Calculated properties

HfSn3O8 [Amm2] | DFT-PBE (remark: doubtful: it includes the strain energy of another functional's geometry) | formation energy per atom: -2.01 eV/atom
D019 Ti3Ga [P63/mmc, No. 194] | DFT-PBEsol | formation energy per atom: -0.36 eV/atom